[r2SCAN+rVV10] amorphous Sb25Ge21Se54 (remark: a learned potential made the glass): constant-volume specific heat (harmonic approximation, 500 K) = 0.278 kJ/(kg K), constant-volume specific heat (harmonic approximation, 600 K) = 0.279 kJ/(kg K)
[r2SCAN] amorphous Co77Ta15Cr8 (remark: a learned potential made the glass; some cells are partly ordered): material density = 10.5 g cm⁻³